Calculated properties

According to LDA (VWN), SiPb in P63/mmc (remark: doubtful: it includes the strain energy of another functional's geometry) has a total-energy difference E − E_I-4m2 of 26.62 meV/atom.
According to GGA-PBEsol, zinc-blende SiGe in F-43m has a total-energy difference E − E_I-4m2 of -195.0 meV/atom.
According to r2SCAN+rVV10, GeSb2Se4 in R3m (remark: doubtful: it includes the strain energy of another functional's geometry) has a total-energy difference E − E_I-4m2 of -70.41 meV/atom.
According to GFN1-xTB (tight binding), SnGe in No. 216 has a total-energy difference E − E_I-4m2 of 135.3 meV/atom.
At the PET-OMat-S (machine-learned potential) level, WVO4 in I-4m2 (started as F222) shows a total-energy difference E − E_I-4m2 of -0.12 meV/atom.
According to PW91, SnSi2 in No. 191 (remark: doubtful: it includes the strain energy of another functional's geometry) has a total-energy difference E − E_I-4m2 of 308.4 meV/atom.
At the LDA level, GeSb2Te4 in R-3m (remark: doubtful: it includes the strain energy of another functional's geometry) shows a total-energy difference E − E_I-4m2 of -12.75 meV/atom.
According to SevenNet-0 (machine-learned potential), SiGa in Fm-3m has a total-energy difference E − E_I-4m2 of -107.8 meV/atom.
According to PW91, SiIn in Pm-3m (remark: doubtful: it includes the strain energy of another functional's geometry) has a total-energy difference E − E_I-4m2 of 78.76 meV/atom.
At the WC level, VTiO4 in No. 44 (remark: doubtful: it includes the strain energy of another functional's geometry) shows a total-energy difference E − E_I-4m2 of 1.37 meV/atom.
At the LDA level, α-quartz GeO2 in P3221 shows a total-energy difference E − E_I-4m2 of -38.81 meV/atom.
At the GGA-PBEsol level, SiSn in No. 186 shows a total-energy difference E − E_I-4m2 of -121.5 meV/atom.